Computed values

| formula | space group | system | method | ratio of the best axis's peak power factor with electrons at 900 K by AMSET to the worst axis's at that doping | peak figure of merit with electrons at 900 K for an assumed lattice | electrons' deformation potential [eV] | electronic permittivity, as AMSET was given it |
|---|---|---|---|---|---|---|---|
| CaBi2Se4 | R-3m, #166 | temperature: 900, carriers: electrons, doping: 19 | DFT-r2SCAN | 40.9 | 0.19 | 3.6 | 10.4 |